First-principles data

Within GGA-PBE, fluorite-type nickel disilicide ((001) in-plane biaxial strain of +0.75%) (remark: without LO-TO splitting) is found to have a highest zone-center phonon frequency of 323 cm-1.